crystal  case  method  remark  result
pristine (101) face of TiO₂ in the anatase structure  ordered monolayer of the carboxylic acid C12H22O2 (R-COOH → RCOO* + H*, R = undec-10-enyl, H* on a surface anion), 2.58 molecules per nm², 1 per cell  rev-vdW-DF2  not checked against measurements  energy of reaction per attached molecule starting from the unfunctionalised substrate and the gas (negative if downhill) -2.00 eV; ΔE_rxn per unit area (vs uncoated surface + gas, negative if exothermic) -5.2 eV/nm²
pristine Ta(110)  ordered monolayer of the phosphonic acid C4H11O3P (R-PO(OH)2 → RPO3* + H2, R = butyl), 5.21 molecules per nm², 2 per cell  r2SCAN+rVV10 on rev-vdW-DF2 geometries  not checked against measurements  energy of reaction per attached molecule starting from the unfunctionalised substrate and the gas (negative if downhill) -4.20 eV; bare-substrate work function 5.02 eV
pristine Pt(111)  ordered monolayer of the sulfonic acid C6H6O3S (R-SO3H → RSO3* + ½ H2, R = phenyl), 4.28 molecules per nm², 2 per cell  r2SCAN+rVV10 on rev-vdW-DF2 geometries  not checked against measurements; includes a rearrangement of the surface  energy of reaction per attached molecule starting from the unfunctionalised substrate and the gas (negative if downhill) -1.02 eV
hydroxylated monoclinic ZrO₂ (1̄11) with a bridging OH coverage of 4.5 per nm²  ordered monolayer of the silanetriol C18H40O3Si (O-H* + R-Si(OH)3 → O-Si(OH)2R* + H2O, R = octadecyl), 2.25 molecules per nm², 1 per cell  BEEF-vdW on rev-vdW-DF2 geometries  not checked against measurements; the silanes aren't cross-linked; protons moved, so the layer isn't quite the equation's product; includes a rearrangement of the surface  energy of reaction per attached molecule starting from the unfunctionalised substrate and the gas (negative if downhill) -2.21 eV
bare CoSi2(111), ending in a Si-Co-Si trilayer  ordered monolayer of the amine C6H7N (R-NH2 → RNH2*, R = phenyl), 4.1 molecules per nm², 2 per cell  rev-vdW-DF2  not checked against measurements; not every molecule is bonded to the surface  energy of reaction per attached molecule starting from the unfunctionalised substrate and the gas (negative if downhill) -0.89 eV; ΔE_rxn per unit area (vs uncoated surface + gas, negative if exothermic) -3.6 eV/nm²
clean α-Al₂O₃(11̄02) surface  ordered monolayer of the sulfonic acid C4H10O3S (R-SO3H → RSO3* + H*, R = butyl, H* on a surface anion), 4.11 molecules per nm², 1 per cell  rev-vdW-DF2  not checked against measurements  energy of reaction per attached molecule starting from the unfunctionalised substrate and the gas (negative if downhill) -3.63 eV; ΔE_rxn per unit area (vs uncoated surface + gas, negative if exothermic) -14.9 eV/nm²
pristine Ru(0001)  ordered monolayer of the thiol C6HF5S (R-SH → RS* + ½ H2, R = pentafluorophenyl), 3.97 molecules per nm², 2 per cell  BEEF-vdW on rev-vdW-DF2 geometries  not checked against measurements  energy of reaction per attached molecule starting from the unfunctionalised substrate and the gas (negative if downhill) -2.03 eV; bare-substrate work function 5.24 eV
4H-SiC(0001), with one OH on each top Si atom  ordered monolayer of the silanetriol C12H25F3O3Si (O-H* + R-Si(OH)3 → O-Si(OH)2R* + H2O, R = 12,12,12-trifluorododecyl), 4.88 molecules per nm², 2 per cell  rev-vdW-DF2  not checked against measurements; on the hexagonally stacked one of this polytype's two terraces; the silanes aren't cross-linked  energy of reaction per attached molecule starting from the unfunctionalised substrate and the gas (negative if downhill) -0.66 eV; ΔE_rxn per unit area (vs uncoated surface + gas, negative if exothermic) -3.2 eV/nm²
pristine Cu(100)  ordered monolayer of the amine C10H6F17N (R-NH2 → RNH2*, R = 1H,1H,2H,2H-perfluorodecyl), 2.63 molecules per nm², 1 per cell  BEEF-vdW on rev-vdW-DF2 geometries  not checked against measurements  energy of reaction per attached molecule starting from the unfunctionalised substrate and the gas (negative if downhill) -1.34 eV; bare-substrate work function 4.74 eV
unmodified GaN (101̄0) surface  ordered monolayer of the carboxylic acid C7H5F9O2 (R-COOH → RCOO* + H*, R = 1H,1H,2H,2H-perfluorohexyl, H* on a surface anion), 3.04 molecules per nm², 1 per cell  r2SCAN+rVV10 on rev-vdW-DF2 geometries  not checked against measurements  energy of reaction per attached molecule starting from the unfunctionalised substrate and the gas (negative if downhill) -4.35 eV
pristine Nb(110)  ordered monolayer of the carboxylic acid C9H18O2 (R-COOH → RCOO* + ½ H2, R = octyl), 5.21 molecules per nm², 2 per cell  optB88-vdW on rev-vdW-DF2 geometries  not checked against measurements; a carboxylate has bent over, and binds through its carbon too  energy of reaction per attached molecule starting from the unfunctionalised substrate and the gas (negative if downhill) -3.87 eV
bare Ni(111)  ordered monolayer of the thiol C18H38S (R-SH → RS* + ½ H2, R = octadecyl), 3.85 molecules per nm², 1 per cell  r2SCAN+rVV10 on rev-vdW-DF2 geometries  not checked against measurements  energy of reaction per attached molecule starting from the unfunctionalised substrate and the gas (negative if downhill) -3.22 eV; bare-substrate work function 5.00 eV
hydrogen-terminated silicon (110) surface with a single hydrogen atom on every outermost silicon atom  ordered monolayer of the alkene C10H20 (Si-H* + R-CH=CH2 → Si-CH2CH2R*, R = octyl), 4.79 molecules per nm², 2 per cell  rev-vdW-DF2  not checked against measurements  energy of reaction per attached molecule starting from the unfunctionalised substrate and the gas (negative if downhill) -1.92 eV; ΔE_rxn per unit area (vs uncoated surface + gas, negative if exothermic) -9.2 eV/nm²
bare hex-La₂O₃(0001)  ordered monolayer of the sulfonic acid C4H10O3S (R-SO3H → RSO3* + H*, R = butyl, H* on a surface anion), 2.99 molecules per nm², 2 per cell  r2SCAN+rVV10 on rev-vdW-DF2 geometries  not checked against measurements; includes a rearrangement of the surface  energy of reaction per attached molecule starting from the unfunctionalised substrate and the gas (negative if downhill) -3.13 eV
unmodified RuAl (110) surface  ordered monolayer of the thiol C6HF5S (R-SH → RS* + ½ H2, R = pentafluorophenyl), 2.66 molecules per nm², 1 per cell  r2SCAN+rVV10 on rev-vdW-DF2 geometries  not checked against measurements; r2SCAN+rVV10's magnetism here may be an artefact; a packing with broken molecules is lower, so the layer may not last  energy of reaction per attached molecule starting from the unfunctionalised substrate and the gas (negative if downhill) -2.50 eV
pristine W(110)  ordered monolayer of C6H6O (R-OH → RO* + ½ H2, R = phenyl), 3.54 molecules per nm², 1 per cell  BEEF-vdW on rev-vdW-DF2 geometries  not checked against measurements  energy of reaction per attached molecule starting from the unfunctionalised substrate and the gas (negative if downhill) -1.07 eV; bare-substrate work function 5.05 eV